1. CaYPt2 (space group P4/mmm): r2SCAN+SOC volume 21.1 Å^3/atom
2. Ge2Pd2Sr (space group I4/mmm): r2SCAN meta-GGA ρλ figure of merit for c-axis transport 12.36 10⁻¹⁶ Ω m²
3. CoNNi2Ti (space group P4/mmm): MS0 magnetization M 0.25 μ_B/atom
4. OsB (space group P-6m2): MS2 volume 10.2 Å^3/atom
5. Ag2Ti (space group P6/mmm): HSE06 hybrid DFT DOS near E_F (about ±0.2 eV) 0.661 states/eV per atom, ⟨v_F⟩ 4.796 10⁵ m/s
6. Ca3S8SnSr3 (space group R-3m), -3% uniaxial strain along [11-20]: PET-OMAD-S (machine-learned potential) volume 25.1 Å^3/atom
7. Mg2SrWO6 (space group C2/m), on the lattice of Cd2SrWO6: r2SCAN meta-GGA average nearest-neighbor distance 2.024 angstrom, ⟨d⟩ from the Mg site to its 5 NNs 2.154 angstrom
8. CuO6Y3 (space group P-1): MACE-MPA-0 (machine-learned potential) lowest q = 0 optical phonon frequency ν_opt (minus sign if imaginary) 82.85 cm⁻¹
9. Ag2Ga2MgSr (space group P-3m1): DFT (PBEsol) volume 21.3 Å^3/atom
10. AsCaCdSbSr (space group Cmc2_1), -2% uniaxial strain along [100]: r2SCAN meta-GGA calculated E_g^dir 0.890 eV
11. Cd2HgS4Zn (space group R3m), +2% uniaxial strain along [1-100]: GW (G0W0@r2SCAN) calculated band-gap energy 1.43 eV
12. AuIn2Pd (space group P-3m1), +1.5% biaxial strain in the (0001) plane: r2SCAN meta-GGA DOS near E_F (about ±0.2 eV) 0.396 states/eV per atom, ⟨v_F⟩ 9.743 10⁵ m/s, energy relative to the unstrained structure 4.128 meV per atom, average in-plane stress (tensile positive) 2.033 GPa